{"formula": "Sr3Pd7Cu2 intermetallic", "sg": "R-3m, No. 166", "xc": "r²SCAN", "average Sr Bader charge [e]": 1.36, "average Pd Bader charge [e]": -0.59, "average Cu Bader charge [e]": 0.04}
{"formula": "Ti2Rh5Ir intermetallic", "sg": "Pbam, No. 55", "xc": "r²SCAN", "average Ti Bader charge [e]": 1.57, "average Rh Bader charge [e]": -0.48, "average Ir Bader charge [e]": -0.75}
{"formula": "sodium lutetium copper phosphide (NaLuCu2P2)", "sg": "P-3m1, No. 164", "xc": "r²SCAN", "average Na Bader charge [e]": 0.84, "average Lu Bader charge [e]": 1.79, "average Cu Bader charge [e]": -0.04, "average P Bader charge [e]": -1.27}
{"formula": "C6H12N2O8", "sg": "P21/c, No. 14", "xc": "r²SCAN+rVV10", "average C Bader charge [e]": 1.26, "average H Bader charge [e]": 0.41, "average O Bader charge [e]": -1.26, "average N Bader charge [e]": -1.17}
{"formula": "yttrium zirconium phosphide (YZr2P3)", "sg": "Immm, No. 71", "xc": "r²SCAN", "average Y Bader charge [e]": 1.75, "average Zr Bader charge [e]": 1.79, "average P Bader charge [e]": -1.78}
{"formula": "HfZrNi2Cu2In2", "sg": "P-4m2, No. 115", "xc": "r²SCAN", "average Hf Bader charge [e]": 1.50, "average Zr Bader charge [e]": 1.47, "average Ni Bader charge [e]": -0.88, "average Cu Bader charge [e]": -0.58, "average In Bader charge [e]": -0.03}
{"formula": "C3H5N7O2", "sg": "Cc, No. 9", "xc": "r²SCAN+rVV10", "average C Bader charge [e]": 1.11, "average H Bader charge [e]": 0.45, "average O Bader charge [e]": -0.71, "average N Bader charge [e]": -0.60}
{"formula": "rubidium scandium uranium sulfide (Rb3Sc2US6)", "sg": "C2/m, No. 12", "xc": "r²SCAN+rVV10", "average Rb Bader charge [e]": 0.79, "average Sc Bader charge [e]": 1.87, "average U Bader charge [e]": 1.97, "average S Bader charge [e]": -1.35}
{"formula": "double antiperovskite Na6OSI2", "xc": "r²SCAN", "average Na Bader charge [e]": 0.85, "average O Bader charge [e]": -1.63, "average S Bader charge [e]": -1.61, "average I Bader charge [e]": -0.92}
{"formula": "BaRhAl intermetallic", "sg": "Pnma, No. 62", "xc": "r²SCAN", "average Ba Bader charge [e]": 1.13, "average Rh Bader charge [e]": -2.41, "average Al Bader charge [e]": 1.29}
{"formula": "copper indium selenide (CuIn2Se4)", "sg": "C2/m, No. 12", "xc": "r²SCAN+rVV10", "average Cu Bader charge [e]": 0.55, "average In Bader charge [e]": 1.12, "average Se Bader charge [e]": -0.70}
{"formula": "Y2PdPt", "sg": "P21/m", "xc": "r²SCAN", "average Y Bader charge [e]": 1.69, "average Pd Bader charge [e]": -1.55, "average Pt Bader charge [e]": -1.84}